Calculations on InGa5AlP7 (indium gallium aluminum phosphide) [R3m] with PET-MAD-S 1.6 (machine-learned potential) (remark: without LO-TO splitting) yield a top optical phonon of 457 cm-1.

Calculations on S1 Te5 W3 [Cm] with rVV10 yield a volume of 25.6 Å³/atom.